Simulation summary

r²SCAN molecular dynamics gives a recoiling Ga atom in InGaAs2 (CuAu-ordered zinc blende structure, bonded to 4 As, 144-atom cell at 0 K, kicked along [-0.75 1 0.93], 65° from pointing at a bonded neighbour, on a line that passes 2.0 Å from the In atom 3.6 Å ahead, one trajectory after a recoil of 8.29 eV) a residual As vacancy count of 0.00, a residual Ga vacancy count of 1, a residual In vacancy count of 0.00, a residual misplaced atom count (interstitial, shifted or anti-site) of 1, a number of same-species replacements of 0.00 and a final PKA displacement of 5.0 Å.